| formula | space group | case | method | remark | result |
|---|---|---|---|---|---|
| MgZn2O3 | Imm2 | - | MACE-MPA-0+D3(BJ) (machine-learned potential) | - | volume 12 Å³ per atom |
| rhombohedral Ni$_3$In$_2$S$_2$ | No. 166 | Ga$_{In}$ center (6-fold site), substituted fraction x = 1/8 | GGA-PBE | - | density of states within about 0.4 eV of the Fermi level 0.497 states/eV per atom |
| HfZrTi2O8 | Pmm2 | In substituting for Ti (site 1 of 2), 1 in 4 | GGA-PBE | - | net spin moment of the cell 1 μB; largest spin moment on one atom 0.451 μB |
| trigonal CaTiO$_2$Te | No. 156 | (11$\bar{2}$0) slab, 3.7 Å slab | r²SCAN | doubtful: it includes the strain energy of another functional's geometry | surface energy 0.3 J/m² |
| tetragonal Li$_2$AgNbS$_4$ | No. 111 | - | GGA-PBEsol | - | static dielectric constant 4 |
| monoclinic ordered Hf$_{0.5}$Zr$_{0.5}$GeO$_4$ | No. 5 | Sb$_{Ge}$ center (site 2 of 2), substituted fraction x = 1/4 | GGA-PBE | doubtful: it includes the strain energy of another functional's geometry | substitution energy 2.4 eV |
| GaVC2 | No. 160 | (11-20) surface, 4.9 Å thin film | DFT-LDA | - | work function 4.4 eV |
| GaAlP2 | Pmc21 | (010) surface, 20.2 Å film | HSE06@PBE | - | ionization energy 5.9 eV |